rev-vdW-DF2 predicts that the band of the O-H stretch of hydrogen-bonded OH bonded to Ga and Hf (one mode per cell) at the reacting site after the step O-H* + GaEt3 → O-GaEt2* + C2H6 on hydroxylated (-111) surface of monoclinic HfO<sub>2</sub> with 2.3 terminal OH/nm² and 2.3 bridging OH/nm² (1.3 nm² per periodic cell) (remark: the product may have lower forms) has a bond length averaged over the stretching bonds of 0.977 Å.
r²SCAN+rVV10 predicts that the band of the bend of OH bonded to Hf and Si (the higher in wavenumber of 2 such; one mode per cell) at the reacting site after the step B-O-H* + Hf(NMe2)4 → B-O-Hf(NMe2)3* + HNMe2 (earlier: BCl3 binds at O-H and loses Cl as HCl, then H2O replaces the grafted group's Cl with OH, releasing HCl (twice)) on α-cristobalite SiO2(101) with 4.9 single silanols per nm² (1.6 nm² cell) (remark: such values missed their lab check in r2SCAN+rVV10; the product may have lower forms) has a harmonic wavenumber of 938 cm⁻¹.
PBEsol gives non-polar orthorhombic HfO<sub>2</sub> (space group Pbcn) co-doped with 3.12 cat.% Sc and 3.12 cat.% P (fully relaxed Hf<sub>30</sub>ScPO<sub>64</sub> supercell, one special quasi-random structure) (remark: not checked against measurements) a shortest pseudocubic lattice parameter of 4.902 Å, a median of the three pseudocubic lattice parameters of 5.157 Å and a longest pseudocubic lattice constant of 5.708 Å.
binary-encounter-Bethe (BEB) theory on G0W0 levels//ωB97X-D3(BJ) gives gaseous MnOF2 (name: difluorooxomanganese) (remark: not checked against measurements) a rate coefficient for ionization by electron impact (Maxwell–Boltzmann distribution, k_BT_e = 2 eV) of 3.3e-17 m³/s, a rate coefficient for ionization by electron impact (Maxwell–Boltzmann distribution, k_BT_e = 3 eV) of 4.6e-16 m³/s, a rate coefficient for ionization by electron impact (Maxwell–Boltzmann distribution, k_BT_e = 5 eV) of 4.6e-15 m³/s and a rate coefficient for ionization by electron impact (Maxwell–Boltzmann distribution, k_BT_e = 10 eV) of 3.2e-14 m³/s.
harmonic transition-state theory on r²SCAN+rVV10//rev-vdW-DF2 gives the reaction Rh(cyclo[CCHCHCHCH])(CO)2* → Rh(CO)2* + cyclo[CCHCHCHCH]* on Rh(211) (remark: the same calculation in rev-vdW-DF2 missed its lab check on barriers; an adsorbate's ring lies on the surface, and has nearly left its metal; the saddle has no imaginary mode on a rigid slab; the barrier may be too low, as DFT didn't follow the whole path; the slab's lower magnetic state isn't used) a log10 k<sub>f</sub>(200 °C) in s⁻¹ of 4.9, a log10 k<sub>f</sub>(300 °C) in s⁻¹ of 6.2 and a log10 k<sub>f</sub>(400 °C) in s⁻¹ of 7.2.
HISS predicts that H interstitial near SiO<sub>2</sub> on both polar faces of Al<sub>0.25</sub>Ga<sub>0.75</sub>N (d = 1.5 Å into a-SiO<sub>2</sub> from the metal-polar (0001) Al<sub>0.25</sub>Ga<sub>0.75</sub>N interface (#1), bound to 1 O (q = +1) and to 1 Ga (q = -1)) (remark: one site in one model; the H stays a proton, with its electrons on the stack's own atoms; the same calculation in HSE06 missed its lab check) has a U_eff = E(q+1) + E(q−1) − 2E(q) at q = 0 of -1.81 eV.
r²SCAN+rVV10 predicts that a Si atom (in SiH3; bonded to 3 H, and to 3 O of the surface) of the adsorbed product of the step O-H* + SiH3(NiPr2) → O-SiH3* + HNiPr2 on chlorinated α-Al<sub>2</sub>O<sub>3</sub>(0001) surface with 5.1 nm⁻² terminal Cl and 5.1 nm⁻² bridging OH (adsorbate coverage of 0.73 per nm²) (remark: the product may have lower forms) has a min. Si-H bond distance of 1.50 Å, a longest Si–H bond length of 1.54 Å, a shortest Si–O_surf bond distance of 1.87 Å, a distance from Si to the farthest surface O atom bonded to it of 1.93 Å and a vertical offset Δz from the highest non-H atom of the pre-adsorption surface of -1.5 Å.
r²SCAN gives interstitial Al at the perfect screw dislocation in Si (space group Fd-3m) (Burgers vector 1/2⟨110⟩, line along ⟨110⟩, core structure: glide set, reconstructed with a double period, one defect per 15.4 Å of line) a shortest interatomic distance from Al in the bulk crystal (charge state +1) of 2.48 Å and a Löwdin atomic charge on Al in the bulk (q = +1) of 0.24 e.
r²SCAN ΔSCF predicts that a Zn atom (neighbours O at 1.86 and 1.97 Å; H at 1.57 Å; nearest metal Ga at 2.99 Å; 1.57 Å from the defect) at an O vacancy with one H 3.7 Å away (charge -1; as H on metal; the missing O was bonded to 1 In and 2 Zn; the metals nearest to the vacant site are In at 1.7 Å, Zn at 1.8 Å, Zn at 1.9 Å, Zn at 2.5 Å and Zn at 3.2 Å) in amorphous InGaZnO<sub>4</sub> with a low mass density of 5.24 g cm⁻³ (remark: not checked against measurements; a learned potential made the glass; metals trap two of the electrons, and in HSE06 such forms are almost never as stable as charge +1; without the cell's charged background, about 0.2 eV higher per unit of positive charge) has a Zn 2p chemical shift in binding energy, referenced to the average of all Zn sites in the defect-free film of 0.57 eV.
HSE06 predicts that scandium at the silicon position next to a vacant carbon site in 4H-silicon carbide (4H polytype, charge 0, spin 1/2, on the hexagonal site of C and the quasi-cubic site of Si, about Cs symmetry, nucleus: Si with 4 C at 1.88 to 1.89 Å, 6.28 Å from the atom with the most spin, mean of 2 alike) (remark: the isotropic part lacks core polarization) has a ²⁹Si A-tensor principal component of least magnitude of -13.0 MHz, a ²⁹Si hyperfine parameter A<sub>2</sub> (principal values ordered by magnitude) of -13.4 MHz and a ²⁹Si A-tensor eigenvalue of greatest magnitude of -16.7 MHz.
harmonic transition-state theory on rev-vdW-DF2 gives the reaction Ir(C2H4)2(acac)* → Ir(C2H4)(acac)* + C2H4* on Ir(111) precovered with 7.4 O per nm² (1.61 nm² cell, acac: acetylacetonate) (remark: this method missed its lab check on clean surfaces' barriers; may be too fast, as any rise to the separated fragments isn't counted) a log10 k<sub>f</sub>(200 °C) in s⁻¹ of 4.6, a log10 k<sub>f</sub>(300 °C) in s⁻¹ of 6.5 and a log10 k<sub>f</sub>(400 °C) in s⁻¹ of 7.9.
HSE06 ΔSCF gives a C atom (bonded to 1 H at 1.09 Å and 3 Si at 1.99 to 2.02 Å; 2.9 Å from the defect's centre; 0.9 Å into the amorphous SiO2 from the interface at the Si face (0001) of 4H-SiC) at interstitial H (charge -1; 0.7 Å into the amorphous SiO2 from the interface at the Si face (0001) of 4H-SiC) in a stack of nitrided SiO<sub>2</sub> on the (0001) and (000-1) faces of 4H-SiC (remark: atoms' shifts narrowly missed their lab check; one small model of the interface) a C 1s core-level shift (CLS) referenced to the same atom in the defect-free cell of -1.21 eV.